Calculations on the (010) surface of Ag3Au2 (Fdd2, #43) (10.5-Å-thick slab) with HSEsol (remark: doubtful: it includes the strain energy of another functional's geometry) yield a surface energy σ of 0.98 J m⁻².
With PET-OMAD-S (machine-learned potential), we obtain for Ti2HfZr3Ge2P (Amm2, #38) a Voigt–Reuss–Hill shear modulus of 74.86 GPa, a Young's modulus (Voigt–Reuss–Hill average) of 188.3 GPa, a maximum zone-centre vibrational frequency of the computational cell of 410.4 cm^-1, an energy relative to the composition-weighted average of Zr3Ti3Ge2P and Zr3Hf3Ge2P in their P-62m forms of 7.223 meV/atom, a νH of 0.258 and a longitudinal sound velocity vl (polycrystalline) of 5.509 km/s.